Crystal  System  Functional  Remark  kt² [%]
wz-Al0.75Sc0.25N:Zn,Zr with 8.33% Zn and 8.33% Zr as percentages of all cation sites  zero pressure, one Al28Sc12Zr4Zn4N48 SQS  PBEsol  the same calculation in r2SCAN+rVV10 missed its lab check  24.3
GaN in the wurtzite structure  under no external stress  LDA  not checked against measurements  1.7
wurtzite Al0.67Sc0.33N with Zn on 6.25% of the cation sites and compensating vacancies on 2.08% of the N sites  stress-free, one quasi-random Al29Sc16Zn3N47 cell  r²SCAN  the same calculation in r2SCAN+rVV10 missed its lab check  19.9
wurtzite ZnO with Li on 4.17% of the cation sites and Ga on 4.17% of the cation sites  stress-free, one quasi-random Zn44Li2Ga2O48 cell  LDA  not checked against measurements  7.8
Y-doped wurtzite Al0.67Sc0.33N with Y on 8.33% of cation sites  (0001) film, -3% biaxial strain, one Al28Sc16Y4N48 SQS  r²SCAN  the same calculation in r2SCAN+rVV10 missed its lab check  8.9
wurtzite Al0.75Sc0.25N with In on 8.33% of the cation sites  stress-free, one quasi-random Al32Sc12In4N48 cell  HSE06  the same calculation in r2SCAN+rVV10 missed its lab check  13.9
Sc-doped wurtzite AlN with Sc on 16.7% of cation sites  (0001) film, +1% biaxial strain, one Al40Sc8N48 SQS  PBEsol  the same calculation in r2SCAN+rVV10 missed its lab check  18.5
B-doped wurtzite AlN with B on 20.8% of cation sites  zero pressure, one Al38B10N48 SQS  LDA  the same calculation in r2SCAN+rVV10 missed its lab check  4.5
In-doped wurtzite AlN with In on 8.33% of cation sites  (0001) film, -2% biaxial strain, one Al44In4N48 SQS  r²SCAN+rVV10  this method missed its lab check  3.5
cation-deficient wurtzite Al0.75Sc0.25N with 2.08% of cation sites vacant to compensate O on 6.25% of anion sites  (0001) film, -1% biaxial strain, one Al35Sc12N45O3 SQS  r²SCAN  the same calculation in r2SCAN+rVV10 missed its lab check  10.0
Mg-doped wurtzite ZnO with Mg on 33.3% of cation sites  (0001) film, +3% biaxial strain, one Zn32Mg16O48 SQS  r²SCAN  not checked against measurements  30.2
wurtzite GaN with Sc on 37.5% of the cation sites  stress-free, one quasi-random Ga30Sc18N48 cell  r²SCAN  not checked against measurements  10.2
B-doped wurtzite GaN with B on 25% of cation sites  zero pressure, one Ga36B12N48 SQS  PBEsol  not checked against measurements  0.0
cation-deficient wurtzite AlN with 2.08% of cation sites vacant to compensate O on 6.25% of anion sites  (0001)-oriented film, 0% biaxial strain, Al47N45O3 supercell  r²SCAN+rVV10  this method missed its lab check  6.8
Y-doped wurtzite AlN with Y on 16.7% of cation sites  (0001) film, +3% biaxial strain, one Al40Y8N48 SQS  r²SCAN  the same calculation in r2SCAN+rVV10 missed its lab check  16.5
B-doped wurtzite GaN with B on 4.17% of cation sites  (0001) film, +2% biaxial strain, one Ga46B2N48 SQS  r²SCAN+rVV10  not checked against measurements  2.7